With r²SCAN, we obtain for Rh₃V (P6₃/mmc) a basal-plane resistivity due to electron-phonon scattering at room temperature of 13.21 μΩ-cm, a phonon-limited electrical resistivity ρ_c at room temperature of 11.55 μΩ-cm, an electron-phonon coupling strength λ of 0.312 and an electron MFP at room temperature of 8.945 nm. With GGA-PBEsol, we obtain for RuCo2NiSi8 (P4/mmm) (+1% biaxial strain in the (001) plane) a basal-plane resistivity due to electron-phonon scattering at room temperature of 37.80 μΩ-cm, a phonon-limited electrical resistivity ρ_c at room temperature of 43.69 μΩ-cm, an electron-phonon coupling strength λ of 1.028 and an electron MFP at room temperature of 3.377 nm.